Q: What does rev-vdW-DF2 give for SbB3N4 (Pmm2)?
A: The density is 3.273 g/cm^3, the mean NN distance is 1.485 Å, the lattice parameter along the a axis is 2.640 Å, the lattice parameter b is 6.535 Å, the c is 6.181 Å and the Sb-site bond length averaged over the 3 nearest neighbours is 2.250 Å.

Q: What does PBEsol give for ordered Hf0.25Zr0.5Ti0.25N (Cccm)?
A: The density is 8.692 g/cm^3, the mean NN distance is 2.204 Å, the lattice parameter along the a axis is 6.313 Å, the lattice parameter b is 8.913 Å and the c is 6.313 Å.

Task: estimate the r2SCAN result for AlFe2O4 (Imma) (remark: not the ground state).
Answer: density 4.732 g/cm^3, mean NN distance 1.933 Å, lattice parameter along the a axis 5.791 Å, lattice parameter b 5.794 Å, c 8.477 Å and average distance from the Fe site to its first coordination shell 2.013 Å

Task: estimate the PBE result for Al2LaRbGe2 (Pmm2).
Answer: density 4.413 g/cm^3, mean NN distance 2.797 Å, lattice parameter along the a axis 4.343 Å, lattice parameter b 4.851 Å, c 7.566 Å and Rb-site bond length averaged over the 12 nearest neighbours 3.518 Å

Task: estimate the PBE result for Pb3C2Ge (I-4m2).
Answer: density 8.372 g/cm^3, mean NN distance 2.435 Å, lattice parameter along the a axis 3.938 Å, c 18.37 Å and average distance from the Pb site to its first coordination shell 2.370 Å

Q: What does PBEsol give for Na3AsSe3 (P2_13) ((001) plane strained biaxially by -1.2%)?
A: The density is 3.753 g/cm^3, the mean NN distance is 2.647 Å, the min. Se–1NN distance is 2.418 Å, the maximum first-shell Se–neighbour separation r_max is 2.421 Å and the out-of-plane strain ε_⊥ for the (001) orientation is 1.085 %.

Task: estimate the PBE result for Re4V (Fmmm).
Answer: density 17.98 g/cm^3, mean NN distance 2.626 Å, lattice parameter along the a axis 3.034 Å, lattice parameter b 4.435 Å, c 21.85 Å and average distance from the Re site to its first coordination shell 2.792 Å

Task: estimate the PBEsol result for Pb2GeSn (P-6m2).
Answer: density 7.596 g/cm^3, mean NN distance 2.794 Å, lattice parameter along the a axis 4.127 Å, c 17.96 Å and Pb-site bond length averaged over the 4 nearest neighbours 3.167 Å

Q: What does PBEsol give for SnFePb2O6 (P4/mmm)?
A: The density is 9.137 g/cm^3, the mean NN distance is 2.078 Å, the lattice parameter along the a axis is 3.988 Å, the c is 7.826 Å and the Pb-site bond length averaged over the 12 nearest neighbours is 2.804 Å.

Task: estimate the PBE result for NbZrCN (P4/mmm) (P4/mmm ordered phase, 67% dissimilar pairs).
Answer: density 7.391 g/cm^3 and mean NN distance 2.255 Å

Q: What does PBE+D3(BJ) give for AsCl5 (P2_1/c) (remark: doubtful)?
A: The density is 2.344 g/cm^3, the lattice parameter along the a axis is 6.546 Å, the lattice parameter b is 11.06 Å, the c is 11.60 Å and the conventional unit-cell parameter β is 121.7 deg.

Q: What does rVV10 give for 1T-TaSe2 (P-3m1)?
A: The density is 8.233 g/cm^3, the mean NN distance is 2.634 Å, the lattice parameter along the a axis is 3.530 Å, the c is 6.332 Å and the Ta-site bond length averaged over the 6 nearest neighbours is 2.634 Å.
In the lab, it shows a density of 8.569 g/cm³ (1T) and a = 3.477, c = 6.272 Å (1T).